First-principles data

At the r²SCAN on r²SCAN+rVV10 geometries level, an F atom (bonded to W; one of 3 alike) of intact adsorbed WF6 on amorphous Al2O3 surface at a coverage of 7.2 F atoms per nm² (surface concentration Γ = 0.90 nm⁻²) (remark: one small patch, and a learned potential made the glass; the surface is metastable, as it has a lower form; a bond of the surface opens; less sure, as electrons probably drifted into a level that the hole pulls down) shows a net Bader charge of the core-ionized fluorine atom, core-hole charge included of 0.07 e and a Bader electrons gained by the adsorbate upon core-hole creation (overestimates the charge transfer) of 0.23.
According to r²SCAN, aluminum on the hafnium site complexed with fluorine on the oxygen site in m-HfO2 (charge 0, on the O site with 3 Hf at 2.04 to 2.14 Å, atom: F with 2 Hf at 2.16 to 2.24 Å, 1 Al at 2.36 Å and 5 O at 2.57 to 2.79 Å, part of the defect) has a QTAIM atomic charge of F in the ground state of -0.81 e.
At the r²SCAN on r²SCAN+rVV10 geometries level, an F atom (in a molecule with no bond to the surface; bonded to C; F-C 1.31 Å; one of 4 alike) of intact adsorbed hexafluorobutadiene on amorphous SiO2 with a surface OH density of 4.1 nm⁻² (surface concentration Γ = 0.69 nm⁻²) (remark: one small patch, and a learned potential made the glass; the surface is metastable, as it has a lower form) shows a Q_Bader of F (ground state) of -0.66 e, a net Bader charge of the core-ionized fluorine atom, core-hole charge included of 0.06 e, a Bader electrons gained by the adsorbate upon core-hole creation (overestimates the charge transfer) of 0.04 and a range of initial-state F 1s core-level shifts among like atoms (max − min) of 0.12 eV.
According to r²SCAN on r²SCAN+rVV10 geometries, an F atom (bonded to W; one of 4 alike) of intact adsorbed WF6 on Ru(0001), with a quarter layer of O in hcp hollows (2×2) (coverage 0.99 per nm²) (remark: partly dissociated, with a bond stretched by over 18%; a bond of the surface opens) has a Q_Bader of F (ground state) of -0.60 e, a net Bader charge of the core-ionized fluorine atom, core-hole charge included of 0.04 e, a Bader electrons gained by the adsorbate upon core-hole creation (overestimates the charge transfer) of 0.59 and a range of initial-state F 1s core-level shifts among like atoms (max − min) of 0.29 eV.
According to r²SCAN, fluorine on the oxygen site complexed with a zirconium vacancy defect in monoclinic ZrO2 (P21/c, monoclinic) (charge -3, on the O site with 3 Zr at 2.05 to 2.16 Å, atom: F with 2 Zr at 2.08 to 2.18 Å and 2 O at 2.52 to 2.69 Å, part of the defect) has a QTAIM atomic charge of F in the ground state of -0.76 e.
According to r²SCAN on r²SCAN+rVV10 geometries, an F atom (bonded to Mo; one of 4 alike) of intact adsorbed MoF6 on clean a-InGaZnO4 slab (surface concentration Γ = 0.86 nm⁻²) (remark: one small patch, and a learned potential made the glass; partly dissociated, with a bond stretched by over 18%; a bond of the surface opens; less sure, as electrons probably drifted into a level that the hole pulls down) has a net Bader charge of the core-ionized fluorine atom, core-hole charge included of 0.06 e and a Bader electrons gained by the adsorbate upon core-hole creation (overestimates the charge transfer) of 0.40.